Computed values

zinc sulfide in F-43m, #216, (111) intrinsic stacking fault, stretched by 3% perpendicular to the plane, with the work term for that constant stress included; PBEsol on r²SCAN geometries; −eΔφ across the fault, going toward the cation face (φ = electrostatic potential) 0.012 eV
free-standing (-101) slab of monoclinic (P21/c) Hf0.5Zr0.5O2 with 8 cation layers, alternating Hf/Zr planes, 1 extra O in peroxide form per face per 35 Å² cell; r²SCAN+rVV10 (remark: the same calculation in HSE06 missed its lab check; the k-mesh can miss a band edge); ionization energy from the bulk VBM at the surface with the higher vacuum level 8.28 eV; IP (bulk VBM, lower-vacuum-level side) 7.11 eV
amorphous In2O3 with an O vacancy, 180-atom cell, configuration 4; r2SCAN (remark: a learned potential made the glass; not checked against measurements); E_m (long-range, from the deepest site), q = +2 0.94 eV
HF adsorbate on the (110) face of fluorinated rutile SnO2, 4.7 terminal F/nm² and 4.7 bridging F/nm², undissociated, 0.78 molecules/nm²; RPBE-D3//r²SCAN+rVV10 (remark: not checked against measurements; depends on the slab's thickness); E_ads (negative for stable adsorption) -0.25 eV
amorphous Si3N4 with 4.3 NH2 and 4.3 NH per nm², reaction imidazole → N2C3H3* + H* (by N-H scission, opening one of the surface's Si-N bonds), 1.16 nm² cell; rev-vdW-DF2//r²SCAN+rVV10 (remark: r2SCAN+rVV10 missed its lab check on barriers; its edge-sharing tetrahedra may be unusually reactive; one patch of a glass that a learned potential made; the slab has a lower form); activation energy E_a referenced to the adsorbed state 1.08 eV; transition-state energy relative to the separated reactants 0.18 eV
Ta2O5 glass, reaction Ta-O + H2O → Ta-OH + H-O of one molecule with one Ta-O bond, single site chosen for a low-energy product: bond length 1.92 Å, Ta under attack with 6 O neighbors, departing O with 2 Ta neighbors and a bond angle of 143°; r²SCAN+rVV10 (remark: this method missed its lab check on reaction energies; a learned potential made the glass; other bonds change too; the search is unsure in glasses with a metal; the attacked bond doesn't fully break); product-state energy with the free molecule plus empty glass as the zero of energy (negative = more stable) -1.36 eV
an isolated pair of neutral Co and Kr atoms, lowest electronic state found, relative to the separate atoms; scalar-relativistic r²SCAN (remark: not checked against measurements); V(r = 0.6 Å) 878.5 eV; V(r = 0.7 Å) 514.8 eV; V(r = 0.8 Å) 299.5 eV
Ru(0001) (clean surface), reaction Ru(EtCp)(dmpd) → C14H19Ru* + H* (by C-H scission; Ru(EtCp)(dmpd) = (2,4-dimethylpentadienyl)(ethylcyclopentadienyl)ruthenium) at a full inhibitor layer of bis(dimethylamino)dimethylsilane (bound by SiMe2(NMe2)2 → SiC6H17N2* + ½ H2; 1.9 per nm²), less one molecule per cell,, surface cell area 1.57 nm²; r²SCAN+rVV10 (remark: not checked against measurements; an unconfirmed saddle); transition-state energy relative to the separated reactants -0.92 eV; activation energy E_a referenced to the adsorbed state 0.46 eV; shift of the transition-state energy by the inhibitor, inhibited less uninhibited surface, each at its best site 0.73 eV
one absorbed water molecule (undissociated or split into a hydroxyl pair) in amorphous InGaZnO4 at a reduced mass density of 5.53 g/cm³, at a site beside a void where it rests at charge 0 as two hydroxyls, with O bonded to In at 2.11 Å, In at 2.16 Å, and O bonded to Ga at 1.89 Å, Zn at 2.02 Å, Fermi level at the conduction band minimum, against water vapour; r2SCAN (remark: a learned potential made the glass; not checked against measurements, and a related check on crystals missed; without dispersion; one site in one model); formation energy in charge state 0 -1.67 eV
F-43m InAs containing 5.6×10²⁰ cm⁻³ of Sn_In defects (3.12% of In sites), periodic impurities in the neutral charge state, lattice vectors from r2SCAN+rVV10 before doping; r2SCAN (remark: not checked against measurements); change in Fermi level penetration into the conduction band caused by the spin–orbit interaction (undoped host, rigid-band model, matched electron concentration) -0.003 eV
gaseous CHF2Cl, name: chlorodifluoromethane; B2GP-PLYP-D3(BJ)//ωB97X-D3(BJ) (remark: not checked against measurements); AEA (anion consists of loosely bound fragments) 0.54 eV
diamond-cubic Ge in Fd-3m, Bi on Ge's site, charge +1, no free-carrier scattering, 1e20 defects/cm³; r²SCAN + T-matrix and Boltzmann transport (remark: this method missed its lab check on dopants that give free carriers); mode-averaged phonon-defect scattering rate at 0.5 THz with only the interatomic force constants (IFCs) perturbed 0.0042 ns⁻¹; mode-averaged phonon-defect scattering rate at 1 THz with only the interatomic force constants (IFCs) perturbed 0.082 ns⁻¹; mode-averaged phonon-defect scattering rate at 1.5 THz with only the interatomic force constants (IFCs) perturbed 0.87 ns⁻¹; mode-averaged phonon-defect scattering rate at 2 THz with only the interatomic force constants (IFCs) perturbed 18 ns⁻¹; mode-averaged phonon-defect scattering rate at 3 THz with only the interatomic force constants (IFCs) perturbed 18 ns⁻¹; mode-averaged phonon-defect scattering rate at 4 THz with only the interatomic force constants (IFCs) perturbed 3.3 ns⁻¹
elementary step *Al(CH3CH(CH2)CH3)Br → *Al(CH3CH(CH2)CH3) + *Br on the Al termination of Al3Ta(110); rev-vdW-DF2; breaking Al-Br bond distance at the TS 5.31 Å; abs(ν_imag) at the TS, rigid slab 17 cm-1; Q_ads^TS (Bader, net) -0.53 e; ZPE difference between transition state and initial state -0.01 eV
hydroxylated (101) face of α-cristobalite (SiO2) bearing 4.9 Q³ silanols per nm², etch step (*O)3SiF + CH3F(g) → (*O)2SiF2 + *OCH3 (CH3F breaking the Si-O back bond), cell area 1.63 nm²; transition-state theory on HSE06-D3(BJ)//r²SCAN+rVV10 with a CCSD(T) cluster correction (remark: r2SCAN+rVV10 missed its lab check on barriers); base-10 logarithm of the reaction rate in s⁻¹ per unoccupied site, starting from the gaseous reactant at 1 Torr and 25 °C -43.7; base-10 logarithm of the reaction rate in s⁻¹ per unoccupied site, starting from the gaseous reactant at 1 Torr and 250 °C -24.1; base-10 logarithm of the reaction rate in s⁻¹ per unoccupied site, starting from the gaseous reactant at 1 Torr and 600 °C -13.4; log10 k (k in s⁻¹, reaction from the adsorbed state, 25 °C) -39.9; log10 k (k in s⁻¹, reaction from the adsorbed state, 250 °C) -17.8; log10 k (k in s⁻¹, reaction from the adsorbed state, 600 °C) -5.9
gas-phase ion-pair formation e⁻ + In(allyl)Me → In(allyl)⁺ + CH3⁻ + e⁻; CCSD(T)//ωB97X-D3(BJ) (remark: not checked against measurements); minimum energy thermochemically required for the reaction at 0 K 7.68 eV
NMe3 adsorbed on bare Si(100), with buckled dimers (p(2×2)), undissociated, 0.85 molecules/nm²; RPBE-D3//r²SCAN+rVV10 (remark: the same calculation in r2SCAN+rVV10 missed its lab check); E_ads (negative for stable adsorption) -1.49 eV
bare NiSi(010), in the setting Pnma, whose b is the shortest axis, Cl atom (in ClSi; bonded to Si) of reacted SiCl2 (split into ClSi (on Ni and Si) and Cl (on Si)), coverage 0.89 per nm²; r²SCAN ΔSCF on r²SCAN+rVV10 geometries (remark: not checked against measurements; the thin slab distorts; the surface is metastable, as it has a lower form; other products may be lower); Cl 2p3/2 binding energy shift relative to Cl bonded to Si in gas-phase SiCl2 (work function of the adsorbate-free surface added) -2.89 eV; ΔBE_initial(Cl 2p3/2) vs. Cl bonded to Si in SiCl2(g), with Φ of the adsorbate-free surface added -0.54 eV; Cl 2p3/2 BE shift due to final-state effects, referenced to Cl bound to Si in SiCl2 vapor (WF of the adsorbate-free surface added to the BE) -2.35 eV
Σ7 (321)[-111] symmetric tilt grain boundary in rock-salt MgO; HSE06 (remark: from thin grains and few k-points, so it can be tenths of an eV off; the two grains' band edges are offset, which narrows the gap); calculated electronic band gap 4.69 eV; highest occupied level relative to the bulk valence band maximum 0.51 eV; lowest unoccupied state energy referenced to the bulk conduction-band minimum -1.31 eV
TiAlN2 in I41/amd, H trapped at a vacancy of Ti; RPBE on rescaled r²SCAN geometries (remark: not checked against measurements; the lone vacancy reconstructs, with one Al atom moved from its own site to a site of Ti); log10 of the vacancy concentration per host atom required to trap 50% of the H at 100 °C -26.6; log10 of the vacancy concentration per host atom required to trap 50% of the H at 400 °C -14.6; log10 of the vacancy concentration per host atom required to trap 50% of the H at 800 °C -9.0
third transition state in the aqueous cleavage of the Si-O bond of Si(OH)3-OH by NH2OH (by its O), 3 further explicit waters, etchant at 1 mol/L, associative path; at this point: Si-O breaks; B3LYP-D4/C-PCM; d(Si–O) for the bond to the leaving group 2.200 Å; imaginary-mode frequency ν_i (magnitude) 110 cm-1
bare molybdenum (110) substrate, band of the symmetric Mo-N stretch of NH2 bonded to two Mo (mixed with the skeletal bend at Mo bonded to 10 Mo and N; one mode per cell) at the reacting site after the step NH3 → NH2* + H* (NH3 dissociates at a bond to H), 1.1 nm² surface cell; PBEsol (remark: such values missed their lab check in r2SCAN+rVV10; the product may have lower forms); harmonic normal-mode frequency 521 cm-1
the gas-phase dissociation TiCl3(NH3) → TiCl3 + NH3; ωB97M-V//ωB97X-D3(BJ) (remark: not checked against measurements); bond dissociation energy at 0 K 1.29 eV
cleavage of the Si–C bond in Si(OSiH3)(OH)2-CH3, a molecular model of low-k organosilicate glass, by the F⁻ ion in water, extra explicit waters: 3, etchant: 1 M, mechanism: associative; ωB97M-V/C-PCM//B3LYP-D4 (remark: this method missed its lab check; the change with temperature is unreliable); lg(k/s⁻¹) per bond from Eyring theory at 80 °C and c(etchant) = 1 mol/L -12.2
(0001)-oriented wurtzite Al0.67Sc0.33N between shorted (111)-oriented platinum electrodes, 8 cation planes thick, ordered alloy with zigzag chains of the rarer cation, fcc Pt strained to fit the film, abrupt single-domain model, with 1/3 N removed and 1/3 O added for each outermost cation at its top interface, polarized away from the top interface; TASK on r²SCAN+rVV10 geometries (remark: the same calculation in HSE06 missed its lab check); electron Schottky barrier height with polarization pointing away from the interface 2.50 eV; electron barrier Φ_e at the interface with positive bound polarization charge 2.71 eV; hole barrier height for polarization directed away from the interface 1.49 eV; φ_Bp at the interface where P points from the film into the electrode 1.28 eV
(La, Al) co-substituted perovskite SrTiO3 (1 La on Sr sites and 1 Al on Ti sites per 8 formula units), one quasirandom arrangement, vanishing stress tensor, sp. gr. P1, pseudocubic directions labeled so that a ≤ b ≤ c; LDA (remark: the same calculation in PBEsol on the r2SCAN+rVV10 structure missed its lab check); optical dielectric constant along the a axis 5.94; ε_∞ along b 5.99; high-frequency relative permittivity parallel to the c axis 6.02
amorphous multicomponent oxide with In, Ga and Zn cations in a mole ratio of 10:1:1, O atom (bonded to 4 In; 2.92 Å from the defect) (the lower in coupling of 2 such) at an O vacancy holding two H (charge +2; as one H on metal and a hydroxyl; the missing O was bonded to 4 In; nearest metals In at 2.1 Å, In at 2.2 Å, In at 2.3 Å, In at 2.3 Å and In at 3.4 Å); r2SCAN (remark: such values missed their lab check; a learned potential made the glass); ¹⁷O C_Q 1.20 MHz; asymmetry parameter of the nuclear quadrupole interaction 0.40
gas-phase reaction MoOF4 + cyclo[NHSiH2NHSiH2] → Mo(cyclo[NSiH2NHSiH2])(OH)F4, second reactant: a molecular model of a silazane ring of two Si; surface modeled: silicon nitride; transition-state theory with Eckart tunneling on r²SCAN-D4//ωB97X-D3(BJ) (remark: not checked against measurements; a structure keeps a stray imaginary mode); log10 k at 100 °C (high-pressure limit, k in cm³ molecule⁻¹ s⁻¹) -30.6; log10 k at 200 °C (high-pressure limit, k in cm³ molecule⁻¹ s⁻¹) -27.4; log10 k at 300 °C (high-pressure limit, k in cm³ molecule⁻¹ s⁻¹) -25.2; log10 k at 400 °C (high-pressure limit, k in cm³ molecule⁻¹ s⁻¹) -23.7
atomic C adsorbed on N-terminated ε-TaN(10-11); rev-vdW-DF2; Bader charge on the adsorbate (net) -1.37 e; work-function difference between the surface with and without the adsorbate, one adsorbate per 1.12 nm² 0.32 eV; highest harmonic wavenumber of the adsorbate 586 cm-1
gas-phase dissociative electron attachment e⁻ + MoMeF → MoF + CH3⁻; ωB97M-V//ωB97X-D3(BJ) (remark: not checked against measurements); minimum energy thermochemically required for the reaction at 0 K 2.39 eV
the fourth intermediate in the aqueous cleavage of the Si-N bond of Si(NH2)F2-N(SiH3)2 (a cluster model of silicon nitride) by OH⁻, 3 further explicit waters, etchant at 1 mol/L, associative path; at this point: adduct; ωB97M-V/SMD//B3LYP-D4; Wiberg bond order between the central Si and the leaving N 0.38; q_IAO(central Si) 1.86 e; IAO charge on the leaving N -1.13 e
vacant O site in amorphous In–Zn oxide (In:Zn = 1:2); HISS (remark: a learned potential made the glass; not checked against measurements); std. dev. over sites of the lowest single-hop barrier for the vacancy to move, charge +2 0.35 eV
gas-phase reaction Ta(OEt)5 → Ta(OH)(OEt)4 + C2H4; transition-state theory on ωB97M(2)//PBE0-D3(BJ) (remark: not checked against measurements); log10 k_uni (s⁻¹) in the high-pressure limit at 200 °C -15.1; log10 k_uni (s⁻¹) in the high-pressure limit at 300 °C -10.1; log10 k_uni (s⁻¹) in the high-pressure limit at 400 °C -6.5